Simulation summary

[r²SCAN+rVV10] TiSi2(010) [Cmcm]/rhombohedral AlF3(01-12) interface (remark: this method failed a lab check: work of separation): work of separation = 0.740 J/m²
[r²SCAN+rVV10] tetragonal SnO(001)/cubic SrTiO3(100) interface: work of separation = 0.579 J/m², shortest distance across = 3.03 Å, interface dipole = -1.05 eV
[r²SCAN+rVV10] NaCl-type PaN(100)/hexagonal Zr(10-10) interface: work of separation = 3.16 J/m², shortest distance across = 2.26 Å, contact potential = -1.17 eV
[r²SCAN+rVV10] face-centered cubic Pt(100)/tetragonal SrWO4(001) interface (remark: this method failed a lab check: work of separation): work of separation = 0.784 J/m²